DFT results

the gas-phase dissociative ionization e⁻ + NbEtCl4 → NbEtCl3 + Cl⁺ + 2 e⁻ was studied in PBE0-D3(BJ)//ωB97X-D3(BJ) (remark: not checked against measurements), where its thermochemical threshold at 0 K equals 16.15 eV.

Within ωB97M-V//ωB97X-D3(BJ), the gas-phase dissociative ionization e⁻ + SiH3(hmds) → SiH2(hmds) + H⁺ + 2 e⁻ (hmds: bis(trimethylsilyl)amido) (remark: not checked against measurements) is found to have a thermochemical threshold at 0 K of 17.34 eV.

Within B2GP-PLYP-D3(BJ)//ωB97X-D3(BJ), dissociative electron attachment to gas-phase TaF2Cl2 yielding F⁻ and TaFCl2 (remark: not checked against measurements; a ground state's spin is unsure) is found to have a thermochemical threshold at 0 K of 2.49 eV.

the gas-phase electron-impact dissociative ionization OsS3 + e⁻ → S⁺ + OsS2 + 2e⁻ was studied in PBE0-D3(BJ)//ωB97X-D3(BJ) (remark: not checked against measurements), where its thermochemical threshold at 0 K equals 15.24 eV.

dissociative electron capture by gaseous SnCl3(OSiH3) to give SnCl2(OSiH3)⁻ and atomic chlorine was studied in PBE0-D3(BJ)//ωB97X-D3(BJ) (remark: not checked against measurements), where its thermochemical threshold at 0 K equals -0.43 eV.

the gas-phase dissociative electron attachment e⁻ + Co(CO)2(NO)(CNMe) → Co(CO)(NO)(CNMe)⁻ + CO (CNMe: methyl isocyanide) was studied in PBE0-D3(BJ)//ωB97X-D3(BJ) (remark: not checked against measurements; the double hybrid and the other functionals disagree), where its thermochemical threshold at 0 K equals 0.23 eV.

dissociative electron capture by gaseous SiHFI to give SiFI⁻ and atomic hydrogen was studied in CCSD(T)//ωB97X-D3(BJ) (remark: not checked against measurements), where its thermochemical threshold at 0 K equals 0.79 eV.

Within B2GP-PLYP-D3(BJ)//ωB97X-D3(BJ), the gas-phase ion-pair formation e⁻ + AlH(NMe2)2 → Al(NMe2)2⁺ + H⁻ + e⁻ (remark: not checked against measurements) is found to have a thermochemical threshold at 0 K of 9.33 eV.